DFT results

MgCu2-type SrPt$_{2}$, neutral platinum-site vacancy, 24-atom host supercell by optB88-vdW => DOS within ~0.4 eV of E$_{F}$ 0.527 states/eV per atom
fcc lanthanum, substitutional cadmium, 1 out of 27 by DFT-LDA => DOS within ~0.4 eV of E$_{F}$ 1.687 states/eV per atom